We ran PBEsol+DMFT on Co2NiIr2Al5 (P1) (P1 order) and found that its largest paramagnetic-state d-shell local moment at long times is 0.283 μ_B, its maximum instantaneous local moment of a d shell is 1.350 μ_B and its quasiparticle mass enhancement is 1.333.
We ran PBEsol+DMFT on V3Pt (Pm-3m) and found that its largest paramagnetic-state d-shell local moment at long times is 0.472 μ_B, its maximum instantaneous local moment of a d shell is 1.967 μ_B and its quasiparticle mass enhancement is 1.464.
When Co3CuNi2 (P3m1) is calculated with PBEsol+DMFT, the largest paramagnetic-state d-shell local moment at long times is 0.911 μ_B, the maximum instantaneous local moment of a d shell is 1.632 μ_B and the quasiparticle mass enhancement is 2.229.
When CaZnTi4O8 (Amm2) is calculated with PBEsol+DMFT, the largest paramagnetic-state d-shell local moment at long times is 0.321 μ_B, the maximum instantaneous local moment of a d shell is 1.379 μ_B and the quasiparticle mass enhancement is 1.494.
When CoCr2Se4 (C2/m) is calculated with PBEsol+DMFT, the largest paramagnetic-state d-shell local moment at long times is 3.090 μ_B and the maximum instantaneous local moment of a d shell is 3.355 μ_B.
We ran PBEsol+DMFT on ScMn2Al5 (I4/mmm) (+1.6% (001) biaxial strain) and found that its largest paramagnetic-state d-shell local moment at long times is 2.711 μ_B and its maximum instantaneous local moment of a d shell is 3.074 μ_B.
When Heusler MnCo2Ge (-1.6% (001) biaxial strain) is calculated with PBEsol+DMFT, the largest paramagnetic-state d-shell local moment at long times is 3.364 μ_B and the maximum instantaneous local moment of a d shell is 3.551 μ_B.
When TiMoFe2As4 (Pm) (same cell size and shape as CrMoFe2As4) is calculated with PBEsol+DMFT, the largest paramagnetic-state d-shell local moment at long times is 1.526 μ_B, the maximum instantaneous local moment of a d shell is 2.190 μ_B and the quasiparticle mass enhancement is 2.458.